DFT results

formula & space group & case & theory & remark & calculated energy gap [eV] \\
\hline
monoclinic Ti$_2$Nb$_3$Ru$_5$ & C2/m, monoclinic & - & PBEsol & - & 0.00 \\
triclinic Pt$_7$Cu$_4$ & P$\bar{1}$, triclinic & - & HSE06 & - & 0.00 \\
CaZnTeO5 & C2/c & (010) surface, 9.2 Å film & HISS+SOC & - & 4.24 \\
Ba3Al4 & Immm & - & HISS & - & 0.00 \\
tetragonal ordered Si$_{0.5}$Sn$_{0.5}$ & P4$_3$22, tetragonal & (001) surface plane, 11.9-Å-thick slab passivated with hydrogen & HSE06 & - & 1.57 \\
tetragonal Pt$_4$Ag$_5$ & I4/mmm, tetragonal & (110) surface plane, thickness t = 12.0 Å & HSE06 & - & 0.00 \\
Ti$_3$Te$_4$ & - & slab cut parallel to the (110) plane, approximately 7 Å thick, with S on the outermost Te sites & HSE06 & doubtful & 0.56 \\
MgPtIn & I4mm & (110) surface, 14.7 Å film & r2SCAN+SOC & - & 0.00 \\